Computed values

- amorphous InGaZnO4 of low density (5.53 g/cm³), O atom (bonded to 1 Ga and 3 Zn; 3.43 Å from the defect) at an O vacancy holding two H (charge +2; as one H on metal and a hydroxyl; the missing O was bonded to 1 In, 1 Ga and 1 Zn; nearest metals Zn at 1.9 Å, In at 2.1 Å, Ga at 2.7 Å, Zn at 3.4 Å and Zn at 3.4 Å): r2SCAN (remark: such values missed their lab check; a learned potential made the glass) ¹⁷O QCC (C_Q) 2.05 MHz, quadrupolar asymmetry 0.43